adsorbate-free Co(0001), surface Co atom (bonded to 9 Co, and to Cl and Zr of the adsorbate; 0.1 Å above the adsorbate-free surface's top heavy atom; one of 2 alike) beside intact adsorbed ZrCl4, coverage 1.19 × 10¹⁴ cm⁻²; RPBE ΔSCF on r2SCAN+rVV10 geometries (remark: its lab check passed, but had no case like this; its calibration, in a metal, may not carry over; about the mean of a spin-split line); core-level Co 2p3/2 binding energy (from the Fermi level, calibrated to one measured line): 778.12 eV